1. VMo2ReS8, two-dimensional (2D) nanosheet: rev-vdW-DF2 energy of mixing from Mo3ReS8 and V3ReS8 as such sheets -73.11 meV/atom